Compound & Space group & System & Theory & Shear modulus (Hill average) [GPa] & Young's modulus (Hill average) [GPa] & Elastic constant C11 [GPa] & Elastic constant C12 [GPa] & Elastic constant C13 [GPa] & Elastic constant C33 [GPa] \\
\hline
HfZrS2Se2 & P3m1 & 1 + 1 superlattice & PET-MAD-S 1.6+D3(BJ) (machine-learned potential) & 22.00 & 54.39 & 127.1 & 24.36 & 9.82 & 33.15 \\